InP (F-43m) with Sn on 1.56% of the P sites (3.1×10²⁰ cm⁻³), periodic array of neutral dopants, at the undoped r2SCAN+rVV10 lattice, no spin-orbit coupling
functional: LAK on r2SCAN geometries
remark: not checked against measurements; its carriers are neither clearly free nor bound; the valence band edge is ill-defined
calculated minority-channel Sn p gap-level centroid, E − E$_{VBM}$: 0.22 eV
calculated lower band edge of the minority-spin Sn p defect band within the gap, above E$_V$: 0.05 eV
calculated upper edge of the minority-spin Sn p in-gap level relative to the VBM: 0.36 eV
filling fraction of the minority-spin Sn p state in the bandgap: 71 %
minority-spin Sn p gap-level weight on Sn: 27 %